Simulation summary

Task: estimate the r²SCAN+rVV10 result for La,Ta co-doped antipolar orthorhombic Pbca Hf₀.₅Zr₀.₅O₂ with 6.25% La and 6.25% Ta on the cation sites (epitaxially strained to the (001) plane of the polar phase at -2% biaxial strain, in its own lowest-energy orientation, single Hf₁₄Zr₁₄La₂Ta₂O₆₄ SQS).
Answer: effective coordination number of La 6.9, mean bond length of La 2.374 Å, effective coordination number of Hf 6.8, mean bond length of Hf 2.137 Å, effective coordination number of Zr 6.7 and mean bond length of Zr 2.150 Å

Task: estimate the r²SCAN+rVV10 result for perovskite SrHfO₃ with 1 La and 1 Li both substituting for Sr per 8 formula units (configuration: lowest-energy found, stress: none, space group: Pm) (remark: not checked against measurements).
Answer: effective coordination number of La 7.5, largest displacement of La from its ideal site 0.24 Å, mean bond length of Li 2.142 Å, shortest bond of Li 2.074 Å, effective coordination number of Li 3.4 and largest displacement of Li from its ideal site 0.80 Å